We ran PBEsol on an isolated Mo adatom on Cu(100) with 25% Ge in the top layer (remark: the same calculation in r2SCAN+rVV10 missed its lab check on metal adatoms; the adatom is metastable, as it's lower once it enters or rearranges the surface; the added element's arrangement is assumed) and found that its adsorption energy referenced to the isolated gas-phase atom (negative if bound) is -3.066 eV.